| Formula | Symmetry | Case | Method | Result | measured |
|---|---|---|---|---|---|
| LuZr$_2$N$_3$ | P-3m1 | - | DFT-r2SCAN | V/N 12.4 Å^3/atom | - |
| Pd3Bi2Te2 | C2/m | - | r2SCAN+rVV10 | net spin moment 0.00 μB per atom | - |
| Si3As4 | I-42m | - | r2SCAN+rVV10 | bulk modulus B 64 GPa | - |
| ZrSnSe4 | Imm2 | - | r2SCAN+rVV10 | maximum directional lattice thermal conductivity at room temperature from the Boltzmann transport equation with r2SCAN 5.23 W m⁻¹ K⁻¹; relative increase in κ$_{ph}$ at room temperature with all elements monoisotopic (r²SCAN including dispersion forces) 1.18 % | - |
| BiInS2 | P21/m | (100) surface | r2SCAN+rVV10 | work function φ 4.72 eV | - |
| Sc$_6$Zr$_2$N | C2/c | (241) slab | DFT-r2SCAN | work function φ 3.43 eV | - |
| GaAl$_3$N$_4$ | Pm | - | Boltzmann equation in r2SCAN | fractional contribution of intermode tunnelling to κ$_{ph}$ at room temperature from the phonon Boltzmann equation in r2SCAN 0.00 %; ratio of largest to smallest principal lattice thermal conductivity at room temperature from the phonon Boltzmann equation at the r²SCAN level 1.42; lattice thermal conductivity along the least conductive direction at room temperature (BTE, r2SCAN) 123.05 W m⁻¹ K⁻¹; average frequency-normalised phonon broadening at room temperature at the r2SCAN level 0.2 %; average κ$_L$ at room temperature (BTE, r2SCAN) 142.88 W m⁻¹ K⁻¹ | - |
| YCuS$_2$ | P6$_3$/mmc | - | DFT-HSE06 | calculated minimum vertical gap between the valence and conduction bands 3.53 eV | - |
| α-Zn$_3$V$_2$O$_8$ | - | - | r2SCANh, of the electrons alone, at long wavelengths | optical anisotropy Δn 0.029; refractive index 2.073 | - |
| MgTaRu$_2$ | Fm-3m | - | Eliashberg theory (on r2SCAN's linear response, with PBEsol's spin-orbit correction) | linear specific heat coefficient γ$_{el}$ (r2SCAN, incl. any SOC correction) 9.11 mJ/(mol K²); T$_c$ (anisotropic Eliashberg, r2SCAN, any SOC correction included) 0.2 K; r2SCAN electron-phonon coupling constant λ including any spin-orbit correction 0.36; T$_c$ from the isotropic Eliashberg equations using r2SCAN with any SOC correction applied 0.0 K; λ$_{ep}$⟨(ħω)²⟩ 145 meV²; Allen-Dynes logarithmic average frequency ω$_{ln}$ (r2SCAN, any SOC correction included) 17.9 meV | - |
| Ga$_2$GeTe | I-42d | - | DFT-r2SCAN | density 5.32 g/cm3; formation energy ΔE$_{cp}$ relative to the most competing phases -19 meV atom⁻¹; E$_{coh}$ per atom 3.20 eV per atom | - |
| HfTi$_3$N | Pmn2$_1$ | - | r2SCAN+rVV10 | net spin moment 0.00 μB per atom | - |
| chalcopyrite CdSnAs$_2$ | - | - | DFT-r2SCAN | calculated band-gap energy 0.00 eV | band gap = 0.26 eV (chalcopyrite) |
| MoPd3 | R-3m | (0001) surface | DFT-r2SCAN | E$_{surf}$ 1.40 J/m^2 | - |
| Y$_2$Zn$_2$Te | P-6m2 | (0001) slab | r2SCAN+rVV10 | work function φ 4.39 eV | - |
| Ga2Al4O9 | P-3c1 | - | r2SCAN with independent particles and HSE06's gap, at long wavelengths | long-wavelength birefringence in the independent-particle approximation 0.018; index of refraction n(λ → ∞) at the independent-particle level 1.78 | - |
| Sm$_2$Cu$_2$Cd | P4/mbm | - | DFT-PBEsol | electrical resistivity at 300 K 50.3 uOhm cm | - |
| ScHf$_6$N$_8$ | Fm-3m | - | Ziman's formula (on r2SCAN's electron-phonon coupling, with PBEsol's spin-orbit correction) | relative temperature coefficient of the electron-phonon resistivity, d(ln ρ)/dT, at room temperature 0.448 % per K | - |
| In$_2$MoO$_6$ | P4$_2$/mnm | - | DD-RSH-CAM with spin-orbit coupling | calculated band-gap energy 3.11 eV | - |
| MgSb$_2$O$_6$ | P4$_2$/mnm | temperature: 300, grain: 50, mass of: Sb, mass: 209.0 | Boltzmann equation in r2SCAN, with Sb's mass set to 209 | κ$_l$,avg (300 K, BTE, r2SCAN, mass of one element modified) 28.41 W m⁻¹ K⁻¹; largest eigenvalue of κ$_{lat}$ (r2SCAN, phonon BTE, T = 300 K, one element's mass altered) 30.93 W m⁻¹ K⁻¹; lowest directional κ$_L$ at room temperature (r2SCAN, phonon BTE, mass of one element altered) 27.15 W m⁻¹ K⁻¹; ratio of κ$_{ph}$ along the most conductive direction to that along the least conductive at room temperature with one element assigned a different mass (Boltzmann transport, r²SCAN meta-GGA) 1.14; direction-averaged κ$_L$ at room temperature without isotope scattering (r2SCAN phonon BTE, modified atomic mass for one element) 28.93 W m⁻¹ K⁻¹; average frequency-normalised phonon broadening at room temperature from Boltzmann transport in r2SCAN with a modified mass for one element 0.80 % | - |
| Ge$_2$TeS | P2$_1$/m | (100) slab | DFT-r2SCAN | E$_{surf}$ 0.04 J/m^2 | - |
| MgSn2O5 | Cmcm | - | r2SCAN+rVV10 | formation enthalpy -2.15 eV per atom | - |
| MgAg5Au4 | P-1 | - | G0W0 from r2SCAN | hot-electron lifetime at 2 eV (G0W0) 14.1 fs; electron λ$_{inel}$ (2 eV, G₀W₀) 18.5 nm; electron λ$_{inel}$ (5 eV, G₀W₀) 3.8 nm; G0W0 hole lifetime at 2 eV 17.8 fs; inelastic mean free path (IMFP) of 2 eV holes from G₀W₀ 14.81 nm | - |
| Cd3BeS4 | Pmn21 | temperature: 900, bands: hse06, carriers: holes, doping: 19 | AMSET without the carriers' screening of phonons (r2SCAN's bands fitted to HSE06's, with spin-orbit coupling) | thermoelectric power from AMSET for 10¹⁹ holes/cm³ at 900 K 507 uV/K; p-type PF_max (AMSET, 900 K) 7.6 μW/(cm K²); peak thermoelectric power factor (PF) for holes along the most favorable axis calculated with AMSET at 900 K 8.0 μW/(cm K²); thermoelectric power factor (PF) anisotropy ratio, best/worst axis, with hole doping optimized for the best axis (AMSET, T = 900 K) 1.1; dimensionless figure of merit at 900 K, optimized over hole concentration, for an assumed phonon thermal conductivity 0.51 | - |